Computed values

Crystal  Symmetry  Case  Method  Remark  Result
Li4Cu2TaVS8  P-4m2  -  DFT (r2SCAN)  -  heat of formation -1.11 eV/atom
FeGa2Al  P42/mnm  -  DFT (r2SCAN)  -  computed band gap 0.25 eV
rhombohedral SrCd(CN2)2  R-3m, No. 166  wavelength: 248, thickness: 2000, diameter: 50, bias: 3, gap: HSE06, bands: semilocal  HSE06, with r²SCAN's spin-orbit correction  -  computed energy gap of the photodiode's absorbing layer 3.94 eV
Sc4N3  C2/m  -  DFT (PBEsol)  -  ρ(300 K) for 8 nm × 8 nm wire 28.0 μΩ·cm
tetragonal lithium tin germanide (Li6SnGe)  P4/mmm, No. 123  -  DFT (r2SCAN)  -  resistivity ρ at 300 K 17.2 μΩ·cm
monoclinic Tl2PbBiIn3S8  C2/m, No. 12  (1 1 -2) surface plane  DFT (r2SCAN)  -  surface formation energy 0.21 J m-2
hexagonal tin ruthenium sulfide (Sn3RuS4)  P63mc, No. 186  -  DFT (r2SCAN)  -  computed band gap 1.83 eV
Na2LaSbS4  C2  (11-1) surface  r²SCAN+rVV10  may be polar  surface formation energy 0.57 J m-2
LaGe5  Immm  -  DFT (PBEsol)  -  heat of formation -0.36 eV/atom
Cs5SnBiP2  P21/c  -  r²SCAN+rVV10  -  bulk elastic modulus 16 GPa
Y4P2S  R-3m  -  r²SCAN, for the best-conducting or the mean polarisation  above a zero of ε1 at 1.15 eV that is too damped to count  energy of the first plasmon for the polarisation of highest conductivity or averaged over polarisations 15.91 eV
rock-salt CaTe  Fm-3m  carriers: holes, per-atom: 0.1  DFT (r2SCAN)  -  r2SCAN Tc for p-type doping of 0.1 holes per atom 0.0 K; superconducting Tc from an anisotropic r2SCAN calculation at a hole concentration of 0.1 per atom 0.0 K; λ (r2SCAN, 0.1 holes/atom) 0.19; ω_log (r2SCAN, 0.1 holes/atom) 8.9 meV